EAM (force field) predicts that monoclinic W2Pt2AlCu (P21/m) (-3% biaxial strain in the (001) plane) has a strain energy of 9.749 meV per atom and an average in-plane normal stress (+ tensile, − compressive) of -3.810 GPa.
r2SCAN gives orthorhombic Mg2In4AlZnSn4 (I222) (-1% biaxial strain in the (010) plane) (remark: doubtful) a strain energy of 1.542 meV per atom.
PBEsol gives cubic Pb7SnSe8 (Fm-3m) (-1% biaxial strain in the (001) plane) a strain energy of 2.805 meV per atom and an average in-plane normal stress (+ tensile, − compressive) of -1.599 GPa.
r2SCAN gives Ba2PbZr3O9 (C2) (+3.6% biaxial strain in the (100) plane, other dimensions held) a strain energy of 35.60 meV per atom and an average in-plane normal stress (+ tensile, − compressive) of 9.858 GPa.
PET-OMat-S+D3(BJ) (machine-learned potential) predicts that Au2CuAgIn4Te8 (Amm2) (+3% biaxial strain in the (001) plane) has a strain energy of 6.454 meV per atom and an average in-plane normal stress (+ tensile, − compressive) of 1.069 GPa.
PBEsol gives Cu2CdIn2Se5 (Cm) (-0.8% biaxial strain in the (001) plane) a strain energy of 0.661 meV per atom and an average in-plane normal stress (+ tensile, − compressive) of -0.535 GPa.
PET-OMat-S (machine-learned potential) gives trigonal Nb2Ti3V4 (P-3m1) (+1% biaxial strain in the (0001) plane) a strain energy of 1.594 meV per atom and an average in-plane normal stress (+ tensile, − compressive) of 1.732 GPa.
PET-OMat-S (machine-learned potential) gives Y4ZnPdAu2Al8 (Cm) (+3% uniaxial strain along [001]) a strain energy of 6.698 meV per atom and a uniaxial stress σ (positive in tension) of 3.575 GPa.
PET-OMAD-S (machine-learned potential) predicts that SrMg6Al2 (P4/mmm) (-0.75% biaxial strain in the (001) plane) has a strain energy of 0.283 meV per atom and an average in-plane normal stress (+ tensile, − compressive) of -0.264 GPa.
PET-OMAD-S (machine-learned potential) gives hexagonal ordered Si0.5Sn0.5 (P63mc) (+3% biaxial strain in the (0001) plane) a strain energy of 17.41 meV per atom and an average in-plane normal stress (+ tensile, − compressive) of 3.286 GPa.
r2SCAN gives double perovskite LiLa2NbO6 (+1.2% biaxial strain in the (001) plane) a strain energy of 1.621 meV per atom and an average in-plane normal stress (+ tensile, − compressive) of 1.874 GPa.
LAK predicts that ScTaO4 (P21) (+4.5% shear strain between [100] and [010]) has a strain energy of 9.326 meV per atom and a shear stress τ of 5.916 GPa.
MACE-MPA-0 (machine-learned potential) predicts that perovskite KTaO3 (+2% biaxial strain in the (110) plane) has a strain energy of 11.04 meV per atom and an average in-plane normal stress (+ tensile, − compressive) of 6.578 GPa.
BEEF-vdW gives orthorhombic BaCuO2 (Cmmm) (-0.8% uniaxial strain along [010]) a strain energy of 0.685 meV per atom and a uniaxial stress σ (positive in tension) of -1.568 GPa.
HSE06 gives hexagonal MnGa2Al6 (P-62m) (+2% uniaxial strain along [0001], other dimensions held) a strain energy of 2.854 meV per atom and a uniaxial stress σ (positive in tension) of 2.700 GPa.
PBEsol gives 36H-SiC (+3% uniaxial strain along [0001]) a strain energy of 14.88 meV per atom and a uniaxial stress σ (positive in tension) of 15.12 GPa.
MACE-MPA-0 (machine-learned potential) gives orthorhombic SrYMg4Pt2 (Amm2) (+2% uniaxial strain along [100]) a strain energy of 1.362 meV per atom and a uniaxial stress σ (positive in tension) of 0.942 GPa.
SevenNet-0 (machine-learned potential) predicts that Ti2GaC MAX phase (P63/mmc) (+3% biaxial strain in the (11-20) plane, other dimensions held) has a strain energy of 23.74 meV per atom and an average in-plane normal stress (+ tensile, − compressive) of 8.497 GPa.
CHGNet 0.3.0 (machine-learned potential) gives hexagonal ScNi5 (P6/mmm) (+2.25% shear strain between [1-100] and [11-20]) a strain energy of 0.861 meV per atom and a shear stress τ of 1.008 GPa.
rigid-ion Morse (force field) gives monoclinic ordered Mg0.5Zn0.5O (Cm) (+1.6% biaxial strain in the (001) plane) a strain energy of 2.806 meV per atom and an average in-plane normal stress (+ tensile, − compressive) of 2.349 GPa.
PET-OMAD-S (machine-learned potential) gives trigonal ordered Sn0.5Si0.375Ge0.125 (P3m1) (-0.75% biaxial strain in the (0001) plane) a strain energy of 1.139 meV per atom and an average in-plane normal stress (+ tensile, − compressive) of -0.912 GPa.
PBEsol gives monoclinic Ta2O5 (C2/m) (+2.4% uniaxial strain along [100]) a strain energy of 0.720 meV per atom and a uniaxial stress σ (positive in tension) of 0.815 GPa.
PBEsol predicts that orthorhombic MnFe14Si (Cmmm) (+2.25% uniaxial strain along [100], other dimensions held) (remark: doubtful) has a strain energy of 4.999 meV per atom.
PET-OMAD-S+D3(BJ) (machine-learned potential) predicts that trigonal In5GaSb5As (P3m1) (-0.75% biaxial strain in the (0001) plane) has a strain energy of 1.012 meV per atom and an average in-plane normal stress (+ tensile, − compressive) of -0.697 GPa.